| crystal | case | method | ²⁷Al quadrupolar coupling constant [MHz] | asymmetry parameter of the electric-field-gradient (EFG) tensor | Voronoi atomic spin population ρ [electrons] | net s-electron spin within the atom's projector augmented-wave sphere [electrons] | site-projected net spin of p character (PAW sphere) [electrons] | d-orbital spin population in the atom's PAW sphere [electrons] |
|---|---|---|---|---|---|---|---|---|
| wurtzite aluminum nitride | hafnium-magnesium pair (Hf_Al–Mg_Al), charge +1, spin 1/2, about Cs symmetry, nucleus: Al with 4 N at 1.87 to 1.91 Å, 1.91 Å from the atom with the most spin, mean of 2 alike | HSE | 5.96 | 0.38 | -0.004 | -0.003 | -0.005 | 0.004 |